DFT-r2SCAN predicts that an O atom (bonded to 2 In and 1 Ga; 3.38 Å from the defect) at an O vacancy holding two H (charge 0; as two H on metals; the missing O was bonded to 3 In and 1 Ga; nearest metals Ga at 1.9 Å, In at 2.3 Å, In at 2.4 Å, In at 2.8 Å and In at 3.6 Å) in amorphous InGaZnO4 of low density (5.53 g/cm³) (remark: not checked against measurements; a learned potential made the glass; includes a lasting rearrangement of the glass; with the core hole its sign may differ) has an initial-state chemical shift of the O 1s binding energy from its mean in the defect-free film of -0.19 eV and a defect-induced initial-state shift in the O 1s binding energy of the same atom of 0.05 eV.